First-principles data

tetragonal ZnCd2MgSe4 (P-42m, tetragonal); PET-MAD-S 1.6 (machine-learned potential) (remark: without LO-TO splitting); highest zone-center phonon frequency: 286 cm-1
rhombohedral Sc7AlN8 (R-3m, rhombohedral); SevenNet-0 (machine-learned potential); elastic constant C44: 100.8 GPa; Poisson's ratio (Hill average): 0.276; longitudinal speed of sound in a polycrystal: 8.789 km/s; transverse speed of sound in a polycrystal: 4.887 km/s; elastic Debye temperature: 727.5 K
tetragonal Ni4TiGe5 (P4/mmm, tetragonal); mBEEF (remark: doubtful: it includes the strain energy of another functional's geometry); formation energy: -0.19 eV/atom
hexagonal IrKS2 (P6_3/mmc, hexagonal); DFT-PBEsol; mean electron effective mass: 0.40 m_e
orthorhombic AlIn3N2As2 (Pmm2, orthorhombic), on the lattice of In3AlN2P2; r2SCAN-L; density of states within about 0.2 eV of the Fermi level: 0.126 states/eV per atom
Co3Ni4Pd (P2/m); DFT-PBEsol; density of states within about 0.2 eV of the Fermi level: 1.064 states/eV per atom; spin polarisation near the Fermi level: -73.15 %; largest spin moment on one atom: 1.762 μB
SnO2 (Fd-3m); DFT-r2SCAN (remark: doubtful); hole mass (harmonic mean over directions): 3.591 m_e
rhombohedral IrLiSi2O6 (R3, rhombohedral); DFT-HSE06; calculated smallest direct gap: 4.710 eV; hole mass (harmonic mean over directions): 2.776 m_e; shear modulus (Hill average): 104.3 GPa; Young's modulus (Hill average): 272.0 GPa; elastic constant C11: 443.7 GPa; elastic constant C12: 151.4 GPa
cubic Cu4As6N12O (I-43m, cubic); DFT-PBEsol; density of states within about 0.4 eV of the Fermi level: 0.593 states/eV per atom; spin polarisation near the Fermi level: -20.04 %; largest spin moment on one atom: 0.336 μB
monoclinic BiCdIn3 (P2_1/m, monoclinic); DFT-HSE06 (remark: doubtful); density of states within about 0.2 eV of the Fermi level: 0.398 states/eV per atom
cubic LiAlF6 (Fm-3m, cubic); SevenNet-l3i5 (machine-learned potential) (remark: without LO-TO splitting); highest zone-center phonon frequency: 547 cm-1
SrNiTeO6 (P312); DFT-PBEsol; volume: 13.2 Å³/atom
tetragonal PrSCl (P4/nmm, tetragonal); DFT-r2SCAN; calculated band gap: 0.63 eV
MgZn3Se4 (P-43m); r2SCAN+SOC; hole mass (harmonic mean over directions): 0.324 m_e
monoclinic benzene (C6H6), at 4 GPa; DFT (LDA); calculated smallest direct gap: 3.815 eV
tetragonal AlNb3 (P4/mmm, tetragonal), +3% shear strain between [110] and [001]; r2SCAN-L; density of states within about 0.2 eV of the Fermi level: 0.665 states/eV per atom